Calculated properties

A vanadium dopant on a Si site in β-Si₃N₄ (defect conc. 1E20/cm3, q = -1, 2 unpaired e⁻, directional avg., excl. free-carrier scattering) was studied in HSE06 (partly with r2SCAN force constants) + T-matrix and Boltzmann transport (remark: the same calculation in r2SCAN missed its lab check on dopants that give free carriers; the defect's scattering is probably a little low; leaves out scattering by the defect's spin or reorientation; this method makes the pure crystal's conductivity far too high; a defect's relative effect may be much too large), where its reduction of the lattice thermal conductivity at 300 K equals 58 %.
Within PBEsol (partly with r2SCAN force constants) + T-matrix and Boltzmann transport, a Nb dopant on a Si site in 4H-SiC (4H phase, silicon k position, q = +1, 1×10²⁶ defects/m³, orientation-averaged, no scattering by free electrons or holes) (remark: the same calculation in r2SCAN missed its lab check on dopants that give free carriers; the defect's scattering is probably a little low; from a small supercell, whose images affect the defect strongly) is found to have a reduction of the lattice thermal conductivity at 300 K of 63 % and an added thermal resistivity at 300 K of 3.9 m K/kW.
The Ta interstitial in cubic BAs (N_defect = 1e20 cm^-3, charge state +1, free-carrier scattering omitted) was studied in PBEsol (partly with r2SCAN force constants) + T-matrix and Boltzmann transport (remark: the same calculation in r2SCAN missed its lab check on dopants that give free carriers; from a small supercell, whose images affect the defect strongly), where its reduction of the lattice thermal conductivity at 300 K equals 95 % and its added thermal resistivity at 300 K equals 14 m K/kW.
Within r2SCAN + T-matrix and Boltzmann transport, a Mg dopant on an In site in InAs (N_defect = 1e20 cm^-3, charge state -1, free-carrier scattering omitted) (remark: this method missed its lab check on dopants that give free carriers; the defect's scattering is probably a little low; the change in the bonds probably reaches beyond the atoms calculated; the host's gap nearly or wholly closes in this functional) is found to have a reduction of the lattice thermal conductivity at 300 K of 27 % and an added thermal resistivity at 300 K of 16 m K/kW.
Within HSE06 (partly with r2SCAN force constants) + T-matrix and Boltzmann transport, a Ba dopant on a Ga site in GaN (charge state -1, free-carrier scattering neglected, defect concentration 1 × 10²⁰ cm⁻³, directionally averaged) (remark: the same calculation in r2SCAN missed its lab check on dopants that give free carriers; the defect's scattering is probably a little low; from a small supercell, whose images affect the defect strongly) is found to have a reduction of the lattice thermal conductivity at 300 K of 65 % and an added thermal resistivity at 300 K of 7.9 m K/kW.
Within r2SCAN + T-matrix and Boltzmann transport, Hf on Si's site in diamond cubic Si (Fd-3m) (neutral, Hf relaxed off the site, 1e20 defects/cm³) (remark: this method missed its lab check) is found to have a reduction of the lattice thermal conductivity at 300 K of 75 % and an added thermal resistivity at 300 K of 18 m K/kW.
Within HSE06 (partly with r2SCAN force constants) + T-matrix and Boltzmann transport, Pd on Ga's site in zinc-blende GaAs (F-43m) (charge -1, no free-carrier scattering, 1e20 defects/cm³) (remark: the same calculation in r2SCAN missed its lab check on dopants that give free carriers; the defect's scattering is probably a little low; rough, as its electronic state depends on the k-points; rough, as an atom is too loosely held to be harmonic; the force constants are rough) is found to have a reduction of the lattice thermal conductivity at 300 K of 56 % and an added thermal resistivity at 300 K of 27 m K/kW.
Substitutional Sr in diamond (C) (q = -1, 1 unpaired spin, defect density 1e20 cm⁻³, without phonon-carrier scattering) was studied in r2SCAN + T-matrix and Boltzmann transport (remark: this method missed its lab check on dopants that give free carriers; leaves out scattering by the defect's spin or reorientation; its structure depends on the supercell's size), where its reduction of the lattice thermal conductivity at 300 K equals 84 % and its added thermal resistivity at 300 K equals 2.3 m K/kW.